Calculated properties

compound; symmetry; theory; result
MoKBr6; C2/c; r2SCAN+U+rVV10; cell volume per atom 30.7 A^3/atom
RbNa2NbO4; I-42m; r²SCAN; "average Bader volume of Rb 25.1 Å^3; average Bader volume of Na 9.3 Å^3; average Bader volume of Nb 11.8 Å^3; average Bader volume of O 19.6 Å^3"
BiLa4NS2; Cmcm; r2SCAN+rVV10; "average Bader volume of La 23.8 Å^3; average Bader volume of Bi 48.5 Å^3; average Bader volume of N 16.2 Å^3; average Bader volume of S 29.6 Å^3"
In2Y5Si; Pbam; r²SCAN; "average QTAIM charge of Y 1.40 e; average QTAIM charge of In -2.25 e; average QTAIM charge of Si -2.52 e"